First-principles data

Calculations on W_3 on α-Al₂O₃(0001) with 15.3 μ-OH per nm² (hydroxylated surface) (lowest form found, unreacted with the surface) with rev-vdW-DF2 (remark: the same calculation in r2SCAN+rVV10 missed its lab check; the intact adatom is only metastable; rests on an intact structure that is metastable against reacting with the surface) yield a binding energy per atom relative to isolated adatoms (positive = bound) of 3.05 eV.
With r²SCAN+rVV10, we obtain for a C atom (bonded to 2 C and Co, and to Ge of the surface) of intact adsorbed dicobalt hexacarbonyl tert-butylacetylene on bare Ge(100) slab with p(2×2) dimer buckling (coverage 0.78 per nm²) (remark: partly dissociated, with a bond stretched by over 18%) a lower end of the C–C bond-length range of 1.40 angstrom, a longest C–C bond of 1.53 angstrom, a r(C-Co) of 2.24 angstrom, a carbon–germanium bond distance to the surface of 2.06 angstrom and a height z (z = 0 at the top heavy atom of the adsorbate-free surface) of 1.6 angstrom.